DFT results

When Sr$_2$RhGe (space group R3m) is calculated with r²SCAN+rVV10, the modulus of rigidity is 9.6 GPa, the Young's modulus E is 26.0 GPa, the Poisson's ratio (μ) is 0.36, the crystallographic density D$_x$ is 4.49 g/cm3, the modulus of hydrostatic compression is 27.3 GPa and the universal anisotropy index A^U is 4.4.